DFT results

Zr3Nb2TaGe4 (P2/m); LAK (remark: doubtful: it includes the strain energy of another functional's geometry); energy of mixing from Zr5TaGe4 and Nb5TaGe4 in the P4/m structure -13.75 meV/atom
ZrNb4TaGe4 (P4/m, #83); MS-PBEl (remark: doubtful: it includes the strain energy of another functional's geometry); energy of mixing from Zr5TaGe4 and Nb5TaGe4 in the P4/m structure 11.05 meV/atom